Within PET-OMat-S (machine-learned potential), a neutral missing Si atom (site 1 of 7) in Si13C (space group Imm2, no. 44) (C-rich environment, 28 atoms per supercell) is found to have an E_f of 2.25 eV. Within PBEsol, the (010) surface of V5MnRu6 (space group Cmmm) (18.9 Å film) (remark: not the ground state) is found to have a surface energy σ of 2.83 J/m2. Within r2SCAN+rVV10, Zr2TiSe3Te3 (space group Cm, no. 8) is found to have a mean separation ⟨d⟩ between zirconium and its 8 closest neighbors of 3.009 Å. Within PET-OMat-S (machine-learned potential), PdNiSn4 (space group P4/mmm, no. 123) is found to have a cell volume per atom of 22.2 Å^3/atom.